{"compound": "bixbyite scandium(III) oxide", "system": "lanthanum on the scandium site, 8a site, 6-fold coordinated by O, average neighbour distance 2.12 Å, with elemental reservoirs", "method": "HSE06", "remark": "a hybrid suits this metal reservoir poorly; not checked against measurements", "defect formation energy ΔHD,q (q = +2, EF = EV) [eV]": 0.49}
{"compound": "amorphous Ga-Zn oxide (Ga:Zn = 1:2)", "system": "O atom (neighbours Ga at 1.89 Å (which has 4 O), Ga at 1.90 Å (4 O), Zn at 2.07 Å (4 O)), defect-free, quenched sample 7", "method": "r2SCAN ΔSCF", "remark": "not checked against measurements; a learned potential made the glass", "O 1s core-level shift (CLS) from the mean O binding energy in the pristine film [eV]": 0.26}
{"compound": "amorphous InGaZnO4 of low density (4.75 g/cm³)", "system": "O atom (bonded to 2 In, 1 Ga and 1 Zn; 3.28 Å from the defect) at two interstitial H from a split H2 (charge 0; as one H on metal and a hydroxyl; the metals nearest to either H are Zn at 1.6 Å, Ga at 2.5 Å, Zn at 2.5 Å, Ga at 3.2 Å and In at 3.7 Å)", "method": "r2SCAN", "remark": "not checked against measurements; a learned potential made the glass; with the core hole its sign may differ", "initial-state oxygen 1s core-electron binding energy minus its mean value in the film without defects [eV]": -0.02, "ΔEB(O 1s, initial state) with respect to the same site in the defect-free cell [eV]": 0.10}
{"compound": "tetragonal strontium titanium oxide", "system": "osmium on the titanium site, charge -1, spin 1/2, about C4h symmetry, nucleus: Os with 6 O at 1.99 to 2.02 Å, part of the defect and with the most spin", "method": "DD-PBE0 on HSE06 geometries", "remark": "some of the distortion may be the host's own", "integrated spin magnetization in the atom's Voronoi volume [electrons]": 0.750}
{"compound": "dissociation of adsorbed CH2CHNH2 into adsorbed CHCHNH2 and H on Ni/Si-terminated NiSi(010) (b < a < c setting)", "method": "harmonic transition-state theory on r2SCAN+rVV10//rev-vdW-DF2", "remark": "the same calculation in rev-vdW-DF2 missed its lab check on barriers", "decadic logarithm of the forward rate coefficient in s⁻¹ at 200 °C": -3.4, "decadic logarithm of the forward rate coefficient in s⁻¹ at 300 °C": -0.5, "decadic logarithm of the forward rate coefficient in s⁻¹ at 400 °C": 1.6, "log₁₀(k_−1/s⁻¹), reverse step, per site with θ = 1 for each reacting adsorbate, T = 300 °C": 2.8, "base-10 logarithm of the reactive sticking coefficient at 300 °C": 0.0}
{"compound": "[RuI2(H2O)4]⁺(aq)", "system": "octahedral structure, 2S + 1 = 2", "method": "B3LYP-D4/C-PCM with no outer waters", "highest ν_harm [cm-1]": 3766}
{"compound": "amorphous In-Ga-Zn oxide (In:Ga:Zn = 1:4:1)", "system": "O atom (neighbours Ga at 1.90 Å (which has 4 O), Ga at 1.94 Å (5 O), Ga at 2.06 Å (5 O), Ga at 2.13 Å (5 O); 3.66 Å from the defect) at interstitial H (charge -1; as H on metal; nearest metals Ga at 1.6 Å, Ga at 1.6 Å, Ga at 2.5 Å, Ga at 3.1 Å and Ga at 3.3 Å)", "method": "r2SCAN", "remark": "not checked against measurements; a learned potential made the glass; usually not the lowest form at this charge; includes a lasting rearrangement of the glass; without the cell's charged background, about 0.2 eV higher per unit of positive charge; with the core hole its sign may differ", "initial-state oxygen 1s core-electron binding energy minus its mean value in the film without defects [eV]": 0.48, "ΔEB(O 1s, initial state) with respect to the same site in the defect-free cell [eV]": 0.49}
{"compound": "the reaction NH2* + O* → NH* + OH* on Sc/Si-terminated ScSi(010) (axes c < a < b)", "method": "r2SCAN+rVV10//rev-vdW-DF2", "remark": "not checked against measurements", "energy of reaction with all species adsorbed separately [eV]": 0.70}
{"compound": "amorphous SiO2 with 4.1 OH per nm²", "system": "band of the Si-O stretch of OH bonded to Si (the 3rd highest in wavenumber of 3 such; 2 modes per cell) at the reacting site after the step O-SiHCl2* + H2O → O-SiHCl(OH)* + HCl (earlier: SiHCl3 binds at O-H and loses Cl as HCl), 1.5 nm² cell", "method": "PBEsol", "remark": "not checked against measurements; one small patch, and a learned potential made the glass; the product may have lower forms; rough, from few k-points", "in-plane IR intensity per cell (x + y) [km/mol]": 600}
{"compound": "elemental silver", "space_group": "Fm-3m, No. 225", "system": "Ga replacing Ag at the coherent twin interface with (111) twin plane", "method": "r2SCAN (VASP)", "remark": "this method missed its lab check", "Δγ per 1% of sites (dilute random solution estimate) [mJ/m²]": -0.6}
{"compound": "solid Hf(C12H24N3)2Cl2 (C12H24N3 has SMILES CC(C)N=C([N-]C(C)C)N1CCCCC1)", "system": "molecular solid, P-1, 2 f.u. per primitive cell, assumed isostructural with the titanium analogue", "method": "rev-vdW-DF2", "mass density [g/cm^3]": 1.552}
{"compound": "aqueous ScCl2(H2O)-NHSc(OH)2(H2O) + HCl reaction (Sc–N cleavage, ScN cluster model)", "system": "microsolvated by 3 additional H2O, c(preassociated etchant) = 1 mol/L, entering ligand first adds to the metal center", "method": "ωB97M-V/C-PCM//B3LYP-D4", "remark": "this method missed its lab check; the metal has fewer neighbors than in many solids, so may react far more easily than its film; the metal may hold too few waters; ωB97M-V's barriers on metals are below measured ones; forms with a further bridge, which can be much lower, were left out", "Gibbs free energy barrier at 25 °C (largest rise from the reactants or any preceding minimum) [kJ mol⁻¹]": 83.7, "log10 of the Eyring rate constant per bond (s⁻¹) at 25 °C and 1 M preassociated etchant": -1.9}
{"compound": "Al8SbAs7", "space_group": "F-43m, No. 216", "system": "fluorine on the antimony site, chemically ordered alloy", "method": "HSE06", "shortest F–Al separation, defect charge +2 [Å]": 1.90, "F displacement from the ideal lattice site, charge state +2 [Å]": 0.91, "shortest F–Al separation, defect charge 0 [Å]": 1.87, "F displacement from the ideal lattice site, charge state 0 [Å]": 1.28}
{"compound": "MoH2Cp2 adsorbed on Mo(110) precovered with 11.4 H per nm²", "system": "cell cross-section 1.75 nm^2", "method": "rev-vdW-DF2", "remark": "this method missed its lab check on clean surfaces; an adsorbate's ring lies on the surface, and has nearly left its metal; an adsorbed state may be short-lived; it may split as it lands", "adsorption energy penalty vs. the clean surface (positive = weaker binding) [eV]": 1.06}
{"compound": "near-interfacial V_O defect with one N atom added, a-HfO2 on a-In2O3", "system": "d_int = 5.4 Å (in a-HfO2, from interface #1)", "method": "HSE06", "remark": "one site in one model; the passivant doesn't stay bonded at the defect; the defect moves or rebonds away from this site; a nearby site is lower; a lower state of another sort isn't counted; includes a wider rearrangement of the stack; an unsure charge correction; this method missed its lab check", "+5/+4 trap level above the valence band edge of amorphous In2O3 [eV]": 1.58}
{"compound": "an N vacancy near the interface of SiO2 on the polar faces of Al0.25Ga0.75N", "system": "3.2 Å into the Al0.25Ga0.75N from interface 2, the N face, (000-1), of Al0.25Ga0.75N against SiO2, at a site bonded to 2 Al + 2 Ga", "method": "r2SCAN", "remark": "one site in one model; includes a wider rearrangement of the stack; not converged with the cell's size; the same calculation in HSE06 missed its lab check", "effective Hubbard correlation energy U of the defect at charge +2 [eV]": 0.17, "effective Hubbard correlation energy U of the defect at charge +1 [eV]": 2.14, "effective Hubbard correlation energy U of the defect at charge 0 [eV]": -0.03, "effective Hubbard correlation energy U of the defect at charge -1 [eV]": 0.72}